Compound, Symmetry, Functional, Remark, E − E(I41/amd) [meV atom⁻¹]
SrSi2, R-3m, WC, doubtful: it includes the strain energy of another functional's geometry, 30.67
yttrium orthovanadate (YVO4), P4/nbm, HSE06, doubtful: it includes the strain energy of another functional's geometry, 102.6